PBEsol+D3(BJ) predicts that InAlSb2 (P3m1) has a calculated band-gap energy of 0.3 eV.

GGA-PBEsol gives Ni$_{2}$HfLaGe$_{2}$ (No. 164) a minimum optical phonon frequency ω$_{min}$ at the Γ point (imaginary modes negative) of 86.68 1/cm, a phonon-limited in-plane resistivity ρ$_{ab}$ at room temperature of 44.92 micro-ohm cm, a ρ$_{ph}$(300 K) along c of 44.27 micro-ohm cm, a λ$_{ep}$ of 0.422 and an electronic mean free path at room temperature of 4.481 nm.

PET-MAD-S 1.6 (machine-learned potential) gives PbInI$_{2}$Br (No. 8) a formation energy of -0.9 eV per atom.

PET-MAD-S 1.6 (machine-learned potential) gives InCdGaF6 (P312) a VRH shear modulus G of 8.93 GPa, an E$_{VRH}$ of 24.76 GPa, an elastic constant C$_{11}$ of 71.58 GPa, an elastic constant C$_{12}$ of 53.67 GPa, an elastic constant C$_{13}$ of 24.84 GPa and an elastic constant C$_{33}$ of 30.77 GPa.

r²SCAN gives Be$_{2}$LiKP$_{2}$ (No. 164) a conduction-band effective mass of 0.55 m₀.

rSCAN gives B2 VRu (Pm-3m) (-3% biaxial strain in the (111) plane, other dimensions held) a mean density of states in a window of roughly ±0.2 eV centred on E$_{F}$ of 1.407 states/eV per atom, an average Fermi velocity of 3.453 10⁵ m/s, a total energy per atom referenced to zero strain of 50.61 meV atom⁻¹ and an avg. in-plane stress (+ = tension) of -21.90 GPa.

GW (G0W0@r²SCAN) gives CaO$_{2}$ (No. 15) (-4.5% biaxial strain in the (001) plane) a calculated direct band gap of 6.209 eV.

MACE-MPA-0 (machine-learned potential) gives Mg$_{3}$Ba$_{3}$Sb$_{2}$AsH$_{3}$ (No. 146) an average volume per atom of 25 Å³ per atom.